When Hf substituting for Ta (site 1 of 3) in Ta3Nb2C2N3 [P3m1] (1 in 12) is calculated with PBEsol, the substitution energy is 0.3 eV. When an As atom occupying a Co lattice site in fluorite-type CoSi<sub>2</sub> [Fm-3m] (1 in 8) is calculated with r²SCAN, the substitution energy is 2.7 eV. We ran HSE06 on a Ta atom occupying a Mo lattice site (next to 2 Mo, 8 Pt and 2 W) in Pt<sub>2</sub>MoW [Pm] (1 in 8) and found that its substitution energy is -0.8 eV. We ran PBEsol on a Hg atom occupying an In lattice site in NaCl-type InAs (1 in 16) and found that its substitution energy is 0.6 eV.